Simulation summary

r2SCAN ΔSCF on r2SCAN+rVV10 geometries gives an N atom (in H7HfIN3Si; bonded to 2 H and Hf; accepting an H bond from N; one of 2 alike) of the adsorbed product of the step Hf-N-H* + SiH2I2 → Hf-N-SiH2I* + HI (earlier: HfCl4 binds at N-H and loses Cl as HCl, then NH3 replaces the grafted group's Cl with NH2, releasing HCl (three times)) on β-Si3N4(0001) with 6.0 NH2 and 6.0 NH per nm² (coverage 0.67 per nm²) (remark: its lab check passed, but had no case like this; the product may have lower forms) a core-level N 1s binding energy (from the vacuum level of the adsorbate-free surface, calibrated to one measured line) of 400.78 eV, a core-level N 1s binding-energy shift (relative to the substrate's own line) of 0.36 eV, an initial-state part of the N 1s shift (relative to the substrate's own line) of -0.30 eV and a final-state (screening) part of the N 1s shift (relative to the substrate's own line) of 0.66 eV.

HSE06 ΔSCF on r2SCAN+rVV10 geometries predicts that a surface N atom (bonded to 3 Al, and to Ti of the adsorbate; level with the adsorbate-free surface's top heavy atom; one of 2 alike) beside intact adsorbed TiCl4 on clean (10$\bar{1}$0) surface of AlN (at a coverage of 1.08/nm²) (remark: its lab check passed, but had no case like this; partly dissociated, with a bond stretched by over 18%) has a core-level N 1s binding energy (from the vacuum level of the adsorbate-free surface, calibrated to one measured line) of 401.60 eV and a core-level N 1s binding-energy shift (relative to the substrate's own line) of 0.48 eV.

r2SCAN ΔSCF on r2SCAN+rVV10 geometries gives a surface N atom (bonded to 2 H and Ga, and to Hf of the adsorbate; 0.1 Å above the adsorbate-free surface's top heavy atom) beside the adsorbed product of the step N-H* + HfCl4 → N-HfCl3* + HCl on GaN(10$\bar{1}$0) surface with every topmost Ga capped by one NH$_{2}$ and every topmost N by one H (at a coverage of 1.01/nm²) (remark: its lab check passed, but had no case like this; the product may have lower forms) a core-level N 1s binding energy (from the vacuum level of the adsorbate-free surface, calibrated to one measured line) of 403.00 eV, a core-level N 1s binding-energy shift (relative to the substrate's own line) of 1.93 eV, an initial-state part of the N 1s shift (relative to the substrate's own line) of 0.65 eV and a final-state (screening) part of the N 1s shift (relative to the substrate's own line) of 1.28 eV.

r2SCAN ΔSCF on r2SCAN+rVV10 geometries gives an N atom (in C4H12N, which has no bond to the surface; bonded to 3 H and C; donating 2 H bonds to O) of reacted BuNH2 (turned into C4H12N (with H from the slab, with no bond to the surface)) on TiN(111), with a full layer of O in the places of the next N, and H on one O in three (coverage 1.08 per nm²) (remark: its lab check passed, but had no case like this; an idealized termination; other products may be lower; the hole is probably overscreened in this small cell; a charge-transfer final state, so the main line may lie higher) a core-level N 1s binding energy (from the Fermi level, calibrated to one measured line) of 402.37 eV, a core-level N 1s binding-energy shift (relative to the substrate's own line) of 5.15 eV and a final-state (screening) part of the N 1s shift (relative to the substrate's own line) of 2.46 eV.

PBEsol ΔSCF on r2SCAN+rVV10 geometries gives an N atom (in C8H25N4Zr; bonded to 2 C and Zr, and to Hf of the surface) of reacted Zr(NMe2)4 (turned into C8H25N4Zr (with H from the slab, on Hf and O)) on amorphous HfO2 with 6.7 OH per nm² (coverage 0.84 per nm²) (remark: its lab check passed, but had no case like this; one small patch, and a learned potential made the glass; other products may be lower) a core-level N 1s binding energy (from the vacuum level of the adsorbate-free surface, calibrated to one measured line) of 402.55 eV.

PBEsol ΔSCF on r2SCAN+rVV10 geometries predicts that an N atom (bonded to 2 C and Si, and to Al of the surface) of intact adsorbed SiMe3(NMe2) on amorphous Al$_{2}$O$_{3}$ with 7.2 OH groups/nm² (at a coverage of 0.90/nm²) (remark: its lab check passed, but had no case like this; one small patch, and a learned potential made the glass; the surface is metastable, as it has a lower form) has a core-level N 1s binding energy (from the vacuum level of the adsorbate-free surface, calibrated to one measured line) of 404.97 eV.

RPBE ΔSCF on r2SCAN+rVV10 geometries gives an N atom (bonded to N and O, and to Ni of the surface) of intact adsorbed N2O on bare NiAl(110) (coverage 1.08 per nm²) (remark: its lab check passed, but had no case like this; at best metastable, as a reacted form is lower) a core-level N 1s binding energy (from the Fermi level, calibrated to one measured line) of 399.52 eV.

r2SCAN ΔSCF on r2SCAN+rVV10 geometries predicts that an N atom (in C8H22HfN3; bonded to 2 C and Hf; one of 2 alike) of the adsorbed product of the step O-Hf(NEt2)3* + NH3 → O-Hf(NH2)(NEt2)2* + HNEt2 (earlier: Hf(NEt2)4 binds at O-H and loses NEt2 as HNEt2) on (101)-oriented α-cristobalite SiO$_{2}$ with a single-silanol surface concentration of 4.9 × 10¹⁴ cm⁻² (at a coverage of 0.61/nm²) (remark: its lab check passed, but had no case like this; the product may have lower forms) has a core-level N 1s binding energy (from the vacuum level of the adsorbate-free surface, calibrated to one measured line) of 402.69 eV.

RPBE ΔSCF on r2SCAN+rVV10 geometries gives an N atom (bonded to 2 H, and to 2 Ru of the surface) of intact adsorbed NH2 on O(2×2)/Ru(0001) surface with hcp-site O at 1/4 ML coverage (at a coverage of 0.99/nm²) a core-level N 1s binding energy (from the Fermi level, calibrated to one measured line) of 397.99 eV.

r2SCAN ΔSCF on r2SCAN+rVV10 geometries predicts that an N atom (in C10H30N5Ta; bonded to 2 C and Ta; one of 3 alike) of reacted Ta(NMe2)5 (split into C8H24N4Ta (on Ga and O) and C2H6N (on Ga)) on bare a-InGaZnO$_{4}$ (at a coverage of 0.86/nm²) (remark: its lab check passed, but had no case like this; one small patch, and a learned potential made the glass; other products may be lower) has a core-level N 1s binding energy (from the vacuum level of the adsorbate-free surface, calibrated to one measured line) of 403.85 eV.

r2SCAN ΔSCF on HSE06 geometries predicts that an N atom (bonded to 3 Si at 1.76 to 1.78 Å; 1.8 Å from the defect's centre; 0.9 Å into the 4H-SiC from the interface) at a Si dangling bond (backed by two C and one N) (charge 0; spin moment 1 μB; 0.7 Å into the 4H-SiC from the interface) in a stack of nitrided SiO$_{2}$ on the (11$\bar{2}$0) face of 4H-SiC (remark: atoms' shifts narrowly missed their lab check; one small model of the interface; the mean of any spin-split line) has a core-level N 1s binding energy (from the valence band maximum of 4H-SiC, calibrated to one measured line) of 396.32 eV.

r2SCAN ΔSCF on r2SCAN+rVV10 geometries predicts that an N atom (bonded to N, and to Si of the surface) of intact adsorbed N2O on Si(100)-p(2×2) (clean, buckled dimers) (at a coverage of 0.85/nm²) (remark: at best metastable, as a reacted form is lower; less sure, as electrons probably drifted into a level that the hole pulls down) has a core-level N 1s binding energy (from the vacuum level of the adsorbate-free surface, calibrated to one measured line) of 402.44 eV.

PBEsol ΔSCF on r2SCAN+rVV10 geometries gives an N atom (in C8H24N4Ta; bonded to 2 C and Ta; one of 3 alike) of reacted Ta(NMe2)5 (split into C8H24N4Ta (on Co and Si) and C2H6N (on Si)) on clean Si-Co-Si trilayer-terminated CoSi$_{2}$(111) (at a coverage of 0.91/nm²) (remark: its lab check passed, but had no case like this; other products may be lower) a core-level N 1s binding energy (from the Fermi level, calibrated to one measured line) of 398.21 eV.

RPBE ΔSCF on r2SCAN+rVV10 geometries predicts that an N atom (bonded to 2 C and Hf) of intact adsorbed Hf(NMe2)4 on clean Rh(111) (at a coverage of 1.01/nm²) (remark: its lab check passed, but had no case like this; the hole is probably overscreened in this small cell; a charge-transfer final state, so the main line may lie higher) has a core-level N 1s binding energy (from the Fermi level, calibrated to one measured line) of 397.93 eV.

PBEsol ΔSCF on HSE06 geometries gives an N atom (bonded to 1 Si at 1.73 Å and 3 Hf at 2.23 to 2.42 Å; 0.3 Å into the amorphous HfO2 from the SiO2/HfO2 interface nearest the channel's upper face) in a stack of HfO2/nitrided SiO2 on Si(001) (remark: atoms' shifts narrowly missed their lab check; one small model of the interface) a core-level N 1s binding energy (from the valence band maximum of Si, calibrated to one measured line) of 396.86 eV.

r2SCAN ΔSCF gives an N atom (bonded to 6 Ti at 2.08 to 2.33 Å; 3.0 Å from the defect's centre; 2.1 Å into the electrode from the electrode's outer plane) at O on N's site (4.3 Å into the electrode from the electrode's outer plane) in a stack of TiN(001)–amorphous HfO$_{2}$–TiN(001) junction with O added at an areal density of 5.2 nm⁻² (remark: atoms' shifts narrowly missed their lab check; one small model of the interface; the stack has a lower, rebuilt form) a core-level N 1s binding energy (from the Fermi level, calibrated to one measured line) of 397.00 eV and a core-level N 1s binding-energy shift (relative to the mean line inside the electrode without the defect) of -0.29 eV.

PBEsol ΔSCF on r2SCAN+rVV10 geometries gives an N atom (bonded to 2 H and N) of gaseous methylhydrazine (MeNHNH2) (free molecule) a core-level N 1s binding energy (from the vacuum level, calibrated to one measured line) of 405.72 eV and a core-level N 1s binding-energy shift (relative to N bonded to 3 H in gaseous NH3) of 0.20 eV.

HSE06 ΔSCF predicts that an added N atom (bonded to 2 Al at 1.86 to 1.91 Å, 1 Ga at 1.95 Å and 1 Zn at 1.99 Å; 1.3 Å into the amorphous Al2O3 from the interface) at an O vacancy with 2 N in place of 2 O beside it (charge +2; 1.2 Å into the amorphous Al2O3 from the interface) in a stack of a-Al$_{2}$O$_{3}$ on a-InGaZn$_{4}$O$_{7}$ (remark: atoms' shifts narrowly missed their lab check; one small model of the interface; includes a wider rearrangement of the stack) has a core-level N 1s binding energy (from the valence band maximum of amorphous InGaZn4O7, calibrated to one measured line) of 394.83 eV.

RPBE ΔSCF on r2SCAN+rVV10 geometries gives an N atom (in H6NSi3; bonded to 3 Si) of reacted trisilylamine (split into H6NSi3 (on Mo and O) and 3 × H (on Mo)) on O-covered Mo(110) (0.50 ML, threefold sites, 2×1) (at a coverage of 0.89/nm²) (remark: its lab check passed, but had no case like this; other products may be lower) a core-level N 1s binding energy (from the Fermi level, calibrated to one measured line) of 397.65 eV.

HSE06 ΔSCF on r2SCAN+rVV10 geometries predicts that an N atom (bonded to C) of gaseous acetonitrile (MeCN) (free molecule) has a core-level N 1s binding energy (from the vacuum level, calibrated to one measured line) of 405.42 eV and a core-level N 1s binding-energy shift (relative to N bonded to 3 H in gaseous NH3) of -0.10 eV.